Computed values

Calculations on a film, in (100) orientation, of MnAu3 (≈8 Å thick, Au → Cu substitution at the outermost Au sites) with DFT-PBEsol yield a net spin moment of 1.07 μB per atom.
With DFT-r2SCAN, we obtain for Sr2PbF6 [Immm] a compression modulus of 76 GPa.
Calculations on the neutral tin self-interstitial in Au3Ag7Sn [P3m1] (supercell size: 33 atoms) with rev-vdW-DF2 yield a near-Fermi-level density of states (DOS, window half-width ≈ 0.4 eV) of 0.295 states/eV per atom.
Calculations on substitutional gold on the palladium site in Sc4RhPd2In [R-3m] (1/8 substitution) with DFT-r2SCAN yield a near-Fermi-level density of states (DOS, window half-width ≈ 0.4 eV) of 0.590 states/eV per atom.